crystal & symmetry & theory & lowest optical phonon at the zone centre (negative if imaginary) [cm⁻¹] \\
\hline
monoclinic TaV$_{2}$TiO$_{8}$ & #6 & MACE-MPA-0 (machine-learned potential) & 23.15 \\